Within DFT-PBEsol, a (100) film of InAg2Mg2 (with a thickness of about 8 Å, orientation given in the ordered crystal's own axes) is found to have a unit-cell parameter a of 3.436 angstrom, a unit-cell parameter b of 7.521 angstrom, an average nearest-neighbor distance ⟨dNN⟩ of 2.783 angstrom and a thickness d from the bottommost to the topmost atom of 6.013 angstrom.